First-principles data

r²SCAN on r²SCAN+rVV10 geometries gives an O atom (bonded to 2 O) of intact adsorbed O3 on clean (110)-oriented GaAs surface (adsorbed at a surface density of 0.74 × 10¹⁴ per cm²) (remark: at best metastable, as a reacted form is lower; a bond of the surface opens) a ground-state Bader charge of O of -0.11 e.
transition-state theory on HSE06-D3(BJ)//r²SCAN+rVV10 gives the reaction O-W(NtBu)2(NMe2)* + O3 → O-W(NtBu)2(NMeCH2-OOOH)* (oxidant's insertion; following O-H* + W(NtBu)2(NMe2)2 → O-W(NtBu)2(NMe2)* + HNMe2; the grafted W is bonded to one O of the surface) on α-cristobalite SiO2(101) with 4.9 single silanols per nm² (1.63 nm² cell) (remark: not checked against measurements; a higher saddle may lie on the way; a lower path may exist; one determinant describes ozone poorly) a log10 of the number of barrier crossings per second per free site from the gas at 1 Torr, 100 °C of 2.2, a log10 of the number of barrier crossings per second per free site from the gas at 1 Torr, 200 °C of 2.1, a log10 of the number of barrier crossings per second per free site from the gas at 1 Torr, 300 °C of 2.0 and a log10 of the number of barrier crossings per second per free site from the gas at 1 Torr, 400 °C of 2.0.
r2SCAN predicts that a vacancy of O next to a vacancy of Zr in HfZrO4 (space group Pc) (on the O site with 1 Hf + 2 Zr neighbours at a mean 2.11 Å, net spin 1 μB at charge -1 and 0 μB at charge -2) (remark: one charge is never the lowest (negative U); the carrier changes its orbital on the way; such barriers missed their lab check, and real ones can be far lower) has a Marcus electron-capture barrier, q = -1 of 1.77 eV.
HSE06 on r²SCAN geometries gives a Ga atom (bonded to 4 O; to 5 O without the defect; 2.21 Å from the defect) at an O vacancy (charge +2; the missing O was bonded to 3 Ga; nearest metals Ga at 2.1 Å, Ga at 2.2 Å, Ga at 3.0 Å, Ga at 3.1 Å and Ga at 3.3 Å) in Ga2O3 in the amorphous phase (remark: such values missed their lab check; a learned potential made the glass) a C_Q(⁷¹Ga) of 19.0 MHz.
HSE06-D3(BJ)//r²SCAN+rVV10 predicts that the reaction H2S → SH* + H* (dissociative adsorption) on GaN(10-10) surface without adsorbates (0.99 nm² slab cell) (remark: not checked against measurements) has an energy of reaction, from isolated reactants to product of -2.98 eV.
r2SCAN predicts that a Ga atom (neighbours O at 1.81, 1.87 and 1.87 Å; H at 1.59 Å; nearest metal Zn at 2.93 Å; 1.59 Å from the defect) at an O vacancy holding one H (charge -1; as H on metal; the missing O was bonded to 2 Ga and 1 Zn; nearest metals Ga at 1.8 Å, Ga at 1.8 Å, Zn at 2.4 Å, Zn at 3.0 Å and Zn at 3.3 Å) in non-crystalline Ga-Zn oxide of metal composition Ga:Zn = 1:1 (remark: not checked against measurements; a learned potential made the glass; metals trap two of the electrons; without the cell's charged background, about 0.2 eV higher per unit of positive charge; with the core hole its sign may differ) has a Ga 1s binding energy shift in the initial-state approximation, relative to the Ga mean in the pristine film of -0.33 eV and a Ga 1s binding energy shift in the initial-state approximation, relative to the same atom without the defect of 0.01 eV.
harmonic transition-state theory on RPBE//rev-vdW-DF2 predicts that the reaction RhH(PF3)4* → RhH(PF3)3* + PF3* on Rh(111) precovered with 5.7 CO per nm² (1.57 nm² cell) (remark: any barrier to entering the layer is left out; may be too fast, as any rise to the separated fragments isn't counted) has a base-10 logarithm of the reaction probability per incident gas molecule at 300 °C, if not blocked by the layer of -28.0.
rev-vdW-DF2 predicts that the reaction Al(CH3)2Cl* → Al(CH3)2* + Cl* on Al-terminated θ-CuAl2(001) precovered with 1.1 iPr-amd per nm² (1.83 nm² cell, iPr-amd: N,N'-diisopropylacetamidinate) (remark: this method missed its lab check on clean surfaces' barriers; the clean surface's cell may differ in width) has a ΔE_a,app (covered − clean), with gas-phase reference states of -0.20 eV.
HSE06 predicts that a Mo dopant on a Bi site in tellurobismuthite (bismuth telluride) (chemical potentials referenced to the elemental phases) (remark: a hybrid suits this metal reservoir poorly; not checked against measurements) has a defect formation energy E^f for a mid-gap Fermi level of 0.58 eV, a most stable charge state with the Fermi level at midgap of 0.00 e and an energy of formation for net charge 0 with the electron chemical potential at the VBM of 0.58 eV.
detailed balance with unit sticking on r²SCAN+rVV10//rev-vdW-DF2 predicts that C2H2 on Al-terminated NiAl(100) (remark: the same calculation in rev-vdW-DF2 missed its lab check on binding energies) has a log10(k_d/s⁻¹) for desorption at 200 °C of -16.8, a log10(k_d/s⁻¹) for desorption at 300 °C of -10.9 and a log10(k_d/s⁻¹) for desorption at 400 °C of -6.8.
r2SCAN predicts that an In atom (bonded to 6 O; 3.75 Å from the defect) at interstitial H (charge +1; as a hydroxyl; nearest metals Ga at 2.5 Å, In at 2.6 Å, In at 2.8 Å, In at 3.1 Å and In at 3.3 Å) in amorphous In-Ga-Zn-O (In:Ga:Zn = 3:2:1) (remark: not checked against measurements; a learned potential made the glass; without the cell's charged background, about 0.2 eV higher per unit of positive charge; with the core hole its sign may differ) has an In 1s binding energy shift in the initial-state approximation, relative to the In mean in the pristine film of -0.31 eV and an In 1s binding energy shift in the initial-state approximation, relative to the same atom without the defect of 0.02 eV.
ωB97M-V/SMD//B3LYP-D4 gives aqueous-phase scission of the titanium–oxygen bond in Ti(OH)3-OTi(OH)3 (a molecular model for TiO2) by H3PO4 (4 additional explicit water molecules, 1 M etchant, pathway in which the metal first binds the incoming group) (remark: this method missed its lab check; includes the metal's uptake of water; the metal may hold too few waters; forms with a further bridge, which can be much lower, were left out) a free energy of the pre-reaction complex with respect to the isolated reactants at 25 °C of -32.8 kJ/mol, a G_rel of the 1st TS (forming Ti–O bond, 25 °C, zero at separated reactants) of -21.4 kJ/mol, a G_rel of the intermediate after coordination of a new non-water ligand to the metal and before bond cleavage (25 °C, reference: separated reactants) of -45.5 kJ/mol, a Gibbs free energy of TS2 (Ti–O bond cleavage) relative to the separated reactants at 25 °C of 0.9 kJ/mol and a Gibbs free energy change from the separated reactants to the product complex at 25 °C of -11.0 kJ/mol.
ωB97X-D3(BJ) predicts that gaseous MoF5(hmds)⁺ (doublet, cation of: (bis(trimethylsilyl)amido)pentafluoromolybdenum) (remark: the ion is at best metastable) has a ZPE correction of 6.629 eV.
harmonic transition-state theory on r²SCAN+rVV10//rev-vdW-DF2 gives CH2C(O)CHC(O)O(a) → CHC(O)CHC(O)O(a) + H(a) on the Pt(111) facet (remark: the same calculation in rev-vdW-DF2 missed its lab check on barriers) a log₁₀ of the forward rate constant k_f (s⁻¹) at 200 °C of 4.6, a log₁₀ of the forward rate constant k_f (s⁻¹) at 300 °C of 6.1, a log₁₀ of the forward rate constant k_f (s⁻¹) at 400 °C of 7.1 and a log10(k_rev/s⁻¹) at 300 °C, per site at unit coverages of 6.3.
harmonic transition-state theory on rev-vdW-DF2 predicts that the elementary step CH3CH(CH3)OH* → CH3CH(CH2)OH* + H* on CH2CHCHCH2-covered Ru(0001) with 2.0 preadsorbed CH2CHCHCH2 per nm² (simulation cell of 1.02 nm² in the surface plane) (remark: this method missed its lab check on clean surfaces' barriers; any barrier to entering the layer is left out; may be too fast, as any rise to the separated fragments isn't counted) has a base-10 logarithm of the reaction probability per incident gas molecule at 300 °C, if not blocked by the layer of -4.4.
r²SCAN+rVV10//rev-vdW-DF2 predicts that HCHO* dissociation to HCO* and H* on the PhEt-covered Mo(110) surface (1.7 PhEt/nm²) (1.75 nm² cell, PhEt: ethylbenzene) (remark: not checked against measurements; the search may have missed a lower arrangement of the layer) has a ΔE of reaction with adsorbates at infinite separation of -0.55 eV.
LAK on r²SCAN geometries gives an In atom (bonded to 5 O at 2.03 to 2.59 Å) in amorphous In-Ga-Zn-O (In:Ga:Zn = 3:1:1) (defect-free quenched configuration #8) (remark: such values missed their lab check, which had only other elements; a learned potential made the glass) a C_Q (e²qQ/h) of ¹¹⁵In of 249 MHz.
RPBE//r²SCAN+rVV10 gives the etch step (*N)2SiF2 + HF(g) + H2O(g) → (*N)SiF3 + *NH + H2O(g) (HF breaking the Si-N back bond, with H2O as the proton's relay; once the site has reacted with 1 HF; the site also has a dative bond to *NH2) on β-Si3N4(0001) with 6.0 NH2 and 6.0 NH per nm² (1.50 nm² cell) (remark: not checked against measurements; other bonds change too) a reaction energy ΔE = E(separated products) − E(separated reactants), best site found of -1.49 eV.
r²SCAN+rVV10 predicts that wurtzite AlN with 2.08% Hf on the cation sublattice and 2.08% C on the anion sublattice (cell relaxed to zero stress, single Al47HfCN47 SQS, lowest-energy polarization inversion path found with no imposed uniformity, 48 f.u.) (remark: not checked against measurements) has a ferroelectric switching barrier of 85.6 meV per formula unit.
LAK on r²SCAN geometries gives a Ga atom (bonded to 4 O; 2.67 Å from the defect) at interstitial H (charge +1; as a hydroxyl; nearest metals Ga at 2.3 Å, Ga at 2.4 Å, Ga at 2.7 Å, Ga at 2.8 Å and In at 2.9 Å) in non-crystalline In-Ga oxide of metal composition In:Ga = 1:1 (remark: such values missed their lab check; a learned potential made the glass) a C_Q(⁷¹Ga) of -22.2 MHz.
r2SCAN gives an O atom (bonded to 1 In and 3 Zn; 3.92 Å from the defect) at interstitial H (charge -1; as a hydroxyl; nearest metals Zn at 2.5 Å, Zn at 2.5 Å, In at 2.7 Å, In at 2.9 Å and Zn at 3.0 Å) in non-crystalline In-Zn oxide of metal composition In:Zn = 1:2 (remark: not checked against measurements; a learned potential made the glass; it may ionize in a larger cell; metals trap two of the electrons, and in HSE06 such forms are almost never as stable as charge +1; includes a lasting rearrangement of the glass; without the cell's charged background, about 0.2 eV higher per unit of positive charge; with the core hole its sign may differ) an O 1s binding energy shift in the initial-state approximation, relative to the O mean in the pristine film of 0.09 eV and an O 1s binding energy shift in the initial-state approximation, relative to the same atom without the defect of 0.14 eV.
HSE06 gives an Ag dopant on a Zr site in monoclinic zirconium dioxide (charge 0, spin 1/2, about C1 symmetry, nucleus: Zr with 7 O at 2.08 to 2.18 Å, 2.08 Å from the atom with the most spin) (remark: a lower, rearranged state exists) a quadrupole interaction constant eQV_zz/h for zirconium-91 of -41.5 MHz, a quadrupolar asymmetry parameter η_Q of 0.08, a Voronoi spin population of the atom of -0.019 electrons, a N_s↑ − N_s↓ in the atom's PAW sphere of -0.003 electrons, a PAW-sphere p spin population of the atom of -0.001 electrons and a d-orbital spin population in the atom's PAW sphere of -0.014 electrons.
transition-state theory on r²SCAN+rVV10 predicts that a single Sb adatom on bare CoSi2(111), ending in a Si-Co-Si trilayer (remark: this method missed its lab check on barriers) has a per-path rate constant for hopping in the lowest-barrier direction at 25 °C of 170 s⁻¹, a per-path rate constant for hopping in the lowest-barrier direction at 100 °C of 18000 s⁻¹, a per-path rate constant for hopping in the lowest-barrier direction at 250 °C of 3.7e+06 s⁻¹ and a per-path rate constant for hopping in the lowest-barrier direction at 400 °C of 7e+07 s⁻¹.
r²SCAN + harmonic transition-state theory gives a regular Si-Si bond near the interface of SiO2 on Si0.5Ge0.5(001) strained to Si (1.6 Å into the Si0.5Ge0.5 from interface 1, total charge 0, reaction: Si-Si + NH3 → Si-NH2 + H-Si) (remark: one path at one site in one model; an end point may not be fully relaxed; the start differs between HSE06 and r2SCAN; only H's modes are counted; no tunnelling; not checked against measurements) a k_H/k_D for the forward reaction at 125 °C of 4.5 and a k_H/k_D for the forward reaction at 400 °C of 2.6.
transition-state theory on RPBE with PBEsol's prefactor predicts that a lone Zr adatom on stepped Hf(0001) at the B step (triangular microfacet) (remark: the same calculation in r2SCAN+rVV10 missed its lab check on barriers) has a ledge-diffusion hop rate per path along the step bottom at 25 °C of 5.9e+10 s⁻¹.
PBEsol on HSE06 geometries predicts that a substitutional Pd impurity in carbon (space group Fd-3m) (charge +1, spin 1/2, about C3v symmetry, nucleus: C with 4 C at 1.54 to 1.57 Å, 2.55 Å from the atom with the most spin, mean of 6 alike) has an isotropic HFCC for ¹³C of 4.90 MHz, a ¹³C anisotropic hyperfine parameter b (A∥ = a + 2b) of 1.22 MHz and a Voronoi spin population of the atom of 0.009 electrons.
r²SCAN on r²SCAN+rVV10 geometries predicts that one Kr atom in GeS2 glass (one amorphous cell, at the diffusion path's bottleneck, nearest atom 2.32 Å from its center in the gas-free matrix, minimum penetrant–matrix distance Kr–S 3.10 Å) (remark: not checked against measurements; a learned potential made the glass) has an activation energy for permeation, from the gas phase to the top of the easiest path through the glass of 0.95 eV and an activation energy for diffusion, from the most stable site to the top of the easiest path through the glass of 1.06 eV.
rev-vdW-DF2 gives Mo_Si in C54-TiSi2(131) (Si/Ti termination, site depth 4.6 Å) (crystal axes a, b, c in order of increasing length) (remark: this method missed its lab check on pure metals) a reaction energy ΔE for host + Mo(s) → Mo-substituted host + Si(s) of 1.69 eV.
HSE06 ΔSCF on r²SCAN geometries predicts that an In atom (neighbours O at 2.14, 2.17, 2.18, 2.25 and 2.28 Å; H at 1.85 Å; nearest metal In at 3.21 Å; 1.85 Å from the defect) at interstitial H (charge -1; as H on metal; nearest metals In at 1.9 Å, In at 2.8 Å, In at 2.8 Å, In at 3.1 Å and In at 3.5 Å) in amorphous In2O3 (remark: not checked against measurements; a learned potential made the glass; usually not the lowest form at this charge; without the cell's charged background, about 0.2 eV higher per unit of positive charge) has an In 3d XPS binding energy shift vs. the mean over In atoms in the defect-free film of -0.40 eV.
HSE06 predicts that V_C near the SiO2/4H-SiC(1-100) interface (in 4H-SiC, d = 2.1 Å from interface 2, site CN = 4 (Si)) (remark: one site in one model; shallow levels aren't counted; the defect moves or rebonds away from this site) has a trap charge state in equilibrium with E_F at E_v of 4H-SiC of 2 e and a lowest-formation-energy charge state at the 4H-SiC conduction band minimum of -2 e.
r²SCAN on HSE06 geometries gives an Al–vacancy defect pair (Al_Mg–V_Mg) in B1 magnesium oxide (charge 0, spin 1/2, about Cs symmetry, nucleus: O with 5 Mg at 2.14 to 2.22 Å, with the most spin) (remark: HSE06, which gave the structure, may spread the hole too far; its structure isn't quite that of the measured centre; in a test radical the isotropic part was over 25% off the all-electron value) a ¹⁷O A_iso of -77.0 MHz and a ¹⁷O dipolar hyperfine coupling T (A∥ = a_iso + 2T) of -91.1 MHz.
r2SCAN predicts that an In atom (bonded to 5 O; to 6 O without the defect; 2.36 Å from the defect) at an O vacancy (charge +2; the missing O was bonded to 4 In; nearest metals In at 2.0 Å, In at 2.3 Å, In at 2.3 Å, In at 2.4 Å and Ga at 3.8 Å) in amorphous In-Ga-Zn oxide (In:Ga:Zn = 2:3:1) (remark: such values missed their lab check, which had only other elements; a learned potential made the glass; includes a lasting rearrangement of the glass) has a C_Q (e²qQ/h) of ¹¹⁵In of -188 MHz and a η_Q of 0.65.